DFT results

With DFT-HSE06, we obtain for ordered Ge0.2Si0.8C [Cmc21, no. 36] a theoretical E_gap of 3.22 eV. Calculations on I-42d AgGaSe2(103) on I-42d AgGaS2(103) with r²SCAN+rVV10 yield a work of separation per unit area of 1.37 J m-2, a minimum interfacial distance of 2.29 angstrom and an interface dipole potential of -0.617 eV. In the lab, Au on CdS shows a Schottky barrier for electrons of 0.78 eV (n-type). With r²SCAN+rVV10 with HSE06 band edges, we obtain for the Au(110) [Fm-3m]/CdS(10-10) [P63mc] interface (remark: this method failed a lab check: a barrier's change between two metals on one substrate) an n-type Schottky barrier height of 0.482 eV and a p-type Schottky barrier height of 1.71 eV. With r²SCAN+rVV10, we obtain for Fm-3m Cu(110) on I4/mmm TiH2(112) a work of separation per unit area of 2.34 J m-2, a minimum interfacial distance of 1.79 angstrom and a Φ(film) − Φ(substrate) of 1.19 eV.